Calculated properties

non-crystalline InGaZnO4, O atom (bonded to 1 Ga and 3 Zn; 2.84 Å from the defect) at an O vacancy holding one H (charge +1; as H on metal; the missing O was bonded to 3 In and 1 Ga; nearest metals In at 2.1 Å, In at 2.2 Å, Ga at 2.3 Å, In at 2.3 Å and Ga at 3.3 Å) / HSE06 on r2SCAN geometries (remark: such values missed their lab check; a learned potential made the glass) / quadrupole coupling C_Q of ¹⁷O: -4.32 MHz